r²SCAN run on B2 nickel monoaluminide(221) (space group Pm-3m, no. 221), no spin finished: surface energy = 2.11 J/m²
r²SCAN run on RhAgTe2 (space group R3m, no. 160) finished: shear modulus = 23 GPa, Young's modulus = 63 GPa